Q: What does r2SCAN+rVV10 give for Al2AmTe4 (space group P4/nbm, no. 125)?
A: The site moments (Am) is 6.78 μB.

Q: What does r2SCAN+rVV10 give for Ba2PtAs3 (space group Fmmm)?
A: The interband ε2 (3 eV) is 9.3 and the interband ε2 (5 eV) is 6.8.

Task: estimate the r2SCAN with spin–orbit coupling result for ZnAs2F8 (space group C2/c, no. 15).
Answer: valence spin splitting 0.00 meV, valence spin splitting coefficient α 0.00 eV Å, conduction spin splitting 0.00 meV and conduction spin splitting coefficient α 0.00 eV Å

Task: estimate the DFT (r2SCAN) result for Fe2Si (diiron silicide) (space group Cmcm, no. 63).
Answer: calculated band gap 0.00 eV